First-principles data

* orthorhombic ScAsO$_{4}$ (scandium orthoarsenate) (Cmcm): GAM Hill shear modulus 48.92 GPa, E$_{VRH}$ 121.8 GPa, highest Γ-point phonon frequency of the simulation cell 901.6 1/cm, Poisson's ratio (Hill) 0.244, longitudinal sound velocity v$_{l}$ (polycrystalline) 6.166 km s⁻¹, transverse elastic wave velocity in the polycrystal 3.586 km s⁻¹
* triclinic HgZnC$_{4}$N$_{4}$Se$_{4}$ (P1), Se$_{\mathrm{i}}^{0}$, 28-atom cell, from the pure elements: PBEsol formation energy 1.01 eV
* orthorhombic La$_{3}$InO$_{6}$ (Cmc2$_{1}$), Pb$_{\mathrm{In}}$, 1 in 4: PBEsol ΔE$_{sub}$ 1.93 eV
* trigonal MgAuP (P3m1), (11$\bar{2}$0)-oriented surface, 8.2 Å film: HISS+SOC calculated smallest valence-to-conduction band gap at the same k-point 1.060 eV